Calculated properties

KAg₂AsO₄ [I222] by HSE → electron effective mass 0.35 electron masses